HF-modified H:Si0.5Ge0.5(100)-(2×1) (2.4 added HF/nm², originally one H per dimer atom), recoil ejection of SiH2 from the surface, 5.216 eV of recoil energy imparted along the outward normal to the entire SiH2 moiety, attached via 2 Si–Ge bonds with its Si lying 2.95 Å beneath the topmost atom, 1.22 nm² simulation cell, 0 K, single run | r2SCAN molecular dynamics | vertical displacement of SiH2 at 145.3 fs: 3.51 Å | vertical displacement of SiH2 at 178.3 fs: 4.01 Å | vertical displacement of SiH2 at 214.3 fs: 4.51 Å | vertical displacement of SiH2 at 253.3 fs: 5.00 Å | vertical displacement of SiH2 at 296.8 fs: 5.51 Å